First-principles data

At the r²SCAN level, Ho2CoC (space group Immm) shows an average volume per atom of 19.9 A^3/atom.